Computed values

When Cs2SnClBr5 [I4mm] is calculated with OFR2, the calculated bandgap is 1.56 eV.

When BaCu2TiS4 [I222] (under an applied pressure of 3 GPa) is calculated with GW (G0W0@r2SCAN), the calculated bandgap is 1.39 eV.

We ran HSE06@PBE on CaPbSn2O6 [Pmm2] and found that its calculated bandgap is 3.12 eV.

When Cs2ScI5 [P4/mmm] (+1.5% uniaxial strain along [001]) is calculated with DSH, the calculated bandgap is 4.65 eV.